Computed values

Q: What does r2SCAN on r2SCAN+rVV10 geometries give for a Sb atom (in ClSb; bonded to Cl, and to O of the surface) of the adsorbed product of the step O-SbCl2* + H → O-SbCl* + HCl (earlier: SbCl3 binds at O-H and loses Cl as HCl) on α-cristobalite SiO2 (101) with silanol number αOH = 4.9 nm⁻² (single silanols) (coverage 0.61 per nm²) (remark: the product may have lower forms)?
A: The ground-state Bader charge of Sb is 1.29 e and the ground-state local spin moment of Sb is 0.46 μ_B.

Task: estimate the DD-PBE0 on HSE06 geometries result for a C–C defect pair (CO–CO) in monoclinic zirconium dioxide (charge +1, spin 1/2, on the O site with 3 Zr at a mean 2.09 Å and the O site with 3 Zr at a mean 2.09 Å, about C1 symmetry, nucleus: Zr with 6 O at 2.04 to 2.29 Å and 1 C at 2.36 Å, 3.27 Å from the atom with the most spin).
Answer: spin-up minus spin-down electron count in the atom's Voronoi cell 0.056 electrons

Task: estimate the r2SCAN meta-GGA result for an O atom (bonded to 1 In, 1 Ga and 2 Zn; 3.21 Å from the defect) at interstitial H (charge -1; as H on metal; nearest metals In at 1.8 Å, In at 2.2 Å, Zn at 2.4 Å, Ga at 3.1 Å and Ga at 3.3 Å) in amorphous InGaZnO4 (remark: not checked against measurements; a learned potential made the glass; usually not the lowest form at this charge; includes a lasting rearrangement of the glass; without the cell's charged background, about 0.2 eV higher per unit of positive charge; with the core hole its sign may differ).
Answer: initial-state oxygen 1s core-electron binding energy minus its mean value in the film without defects 0.52 eV and initial-state chemical shift of the O 1s XPS binding energy from the same atom's defect-free value -0.03 eV

Q: What does BEEF-vdW on rev-vdW-DF2 geometries give for an ordered monolayer of C6H6O (R-OH → RO* + H*, R = phenyl, H* on a surface anion) on bare monoclinic WO3(001) substrate (remark: not checked against measurements; a small difference, which magnifies errors; at one density or more, protons moved, so the layer isn't quite the equation's product)?
A: The grafting energy per additional molecule between grafting densities of 1.84 and 3.69 nm⁻² (negative = favourable) is -0.9 eV.

Task: estimate the r2SCAN meta-GGA result for an O atom (bonded to 1 In and 2 Ga; to 2 In and 2 Ga without the defect; 2.13 Å from the defect) at an O vacancy holding one H (charge +1; as H on metal; the missing O was bonded to 1 In and 2 Ga; nearest metals Ga at 1.9 Å, In at 2.2 Å, Ga at 2.3 Å, Ga at 3.1 Å and Ga at 3.7 Å) in a-InGaO (In:Ga = 1:2) (remark: not checked against measurements; a learned potential made the glass; without the cell's charged background, about 0.2 eV higher per unit of positive charge; with the core hole its sign may differ).
Answer: initial-state oxygen 1s core-electron binding energy minus its mean value in the film without defects 0.14 eV and initial-state chemical shift of the O 1s XPS binding energy from the same atom's defect-free value 0.23 eV

Task: estimate the optB86b-vdW result for a 4-layer InSe slab in the AbbA/CaaC/AbbA/BccB stacking order (sites lettered from the bottom, anions in capitals) (remark: not checked against measurements; sensitive to the choice of valence shells).
Answer: binding energy per interface between layers 18.83 meV Å⁻²

Q: What does r2SCAN meta-GGA give for an In atom (neighbours O at 2.13, 2.19, 2.19, 2.22 and 2.23 Å; H at 1.97 Å; nearest metal Zn at 2.96 Å; 1.97 Å from the defect) at an O vacancy holding one H (charge +1; as H on metal; the missing O was bonded to 4 In; nearest metals In at 2.1 Å, In at 2.2 Å, In at 2.4 Å, In at 2.7 Å and Zn at 3.0 Å) in amorphous multicomponent oxide with In, Ga and Zn cations in a mole ratio of 2:1:3 (remark: such values missed their lab check, which had only other elements; a learned potential made the glass)?
A: The ¹¹⁵In nuclear quadrupole coupling constant (C_Q) is 167 MHz and the EFG asymmetry parameter η is 0.42.

Q: What does HSE06 on r2SCAN geometries give for a Zn atom (bonded to 4 O; 3.16 Å from the defect) at interstitial H (charge +1; as a hydroxyl; nearest metals Ga at 2.3 Å, Zn at 2.4 Å, Zn at 2.5 Å, Zn at 2.7 Å and Ga at 2.9 Å) in amorphous In-Ga-Zn oxide (In:Ga:Zn = 1:3:2) (remark: such values missed their lab check; a learned potential made the glass; includes a lasting rearrangement of the glass)?
A: The QCC C_Q for Zn-67 is 26.8 MHz.